Computed values

compound, symmetry, case, theory, mean electron effective mass [m_e]
rhombohedral Cd5Hg2S7, "R3m, no. 160", -, PBEsol, 0.05
rhombohedral InGa3Al3As7, "R3m, no. 160", -0.75% biaxial strain in the (0001) plane, PBEsol, 0.05
triclinic C18H10S4, "P-1, no. 2", at 8 GPa, rVV10, 0.54
trigonal Na2SrSe2, "P-3m1, no. 164", +2% biaxial strain in the (11-20) plane, GLLB-SC, 0.28